formula	symmetry	method	calculated bandgap energy [eV]
As$_4$BeCdGe$_2$	I$\bar{4}$2m, tetragonal	DFT-HSE06	0.21